Simulation summary

We ran DFT (r2SCAN) on Zr6GaC4 (Cmcm) (remark: the magnetic order is undecided) and found that its magnetic moment is 0.0 Bohr magnetons per atom.
When cubic CaZrF6 (Fm-3m, cubic) is calculated with HSEsol, the magnetic moment is 0.0 Bohr magnetons per atom.
When Zr4Zn2N (Fd-3m) is calculated with DFT (r2SCAN), the magnetic moment is 0.0 Bohr magnetons per atom.
When GeSe2 (P4_2/nmc, tetragonal) is calculated with r²SCAN+rVV10, the magnetic moment is 0.0 Bohr magnetons per atom.
When V4CrOs intermetallic (Cmmm, orthorhombic) is calculated with DFT (r2SCAN), the magnetic moment is 0.0 Bohr magnetons per atom.
When Sc2N (R-3m) is calculated with rev-vdW-DF2, the magnetic moment is 0.0 Bohr magnetons per atom.
When MgHfN2 (Pnma) is calculated with DFT (r2SCAN), the magnetic moment is 0.0 Bohr magnetons per atom.
We ran DFT (r2SCAN) on YTiSbO6 (P312) and found that its magnetic moment is 0.0 Bohr magnetons per atom.
When langasite-type Ba3Ga3NbSi2O14 is calculated with DFT (r2SCAN), the magnetic moment is 0.0 Bohr magnetons per atom.
When TmAgO2 (R-3m) is calculated with hybrid DFT (HSE06) (remark: 4f moments left out), the magnetic moment is 0.0 Bohr magnetons per atom.
When Sc5Si4 (scandium silicide) (Cmce, orthorhombic) is calculated with DFT (r2SCAN), the magnetic moment is 0.0 Bohr magnetons per atom.
When CuGa5S8 (copper gallium sulfide) (C2, monoclinic) is calculated with DFT (r2SCAN), the magnetic moment is 0.0 Bohr magnetons per atom.